Computed values

Crystal  System  Method  Remark  ¹⁷O quadrupolar coupling constant C_Q [MHz]  EFG tensor asymmetry
amorphous In-Ga-Zn oxide (In:Ga:Zn = 3:1:2)  O atom (bonded to 1 In, 1 Ga and 1 Zn at 1.87 to 2.16 Å), defect-free, quenched sample 6  r²SCAN  such values missed their lab check; a learned potential made the glass  2.99  0.39